Simulation summary

r2SCAN+rVV10 gives the added Al atom (originally bonded to 5 F) carrying 1 HCOO (the surface has 1 F fewer) on α-AlF3(01-12) with one added AlF3 unit (1.92 nm² cell) (remark: a state may be metastable) a Bader partial charge on the aluminum atom of 2.63 e, a net Bader charge of all ligands of -0.84 e, an outward displacement Δz of the aluminum atom of 0.34 Å, a minimum bond length of the Al atom to the surface of 1.82 Å and a residual coordination number of the Al atom to the surface of 3. r2SCAN+rVV10 gives a top Al atom (originally bonded to 3 O and 3 F) carrying 1 OH (the surface has 1 F fewer) on fluorinated α-Al2O3(0001) with 15.3 F/nm² (1.37 nm² surface cell) a Bader partial charge on the aluminum atom of 2.62 e, a net Bader charge of all ligands of -0.84 e, an outward displacement Δz of the aluminum atom of 0.02 Å, a minimum bond length of the Al atom to the surface of 1.76 Å and a residual coordination number of the Al atom to the surface of 5.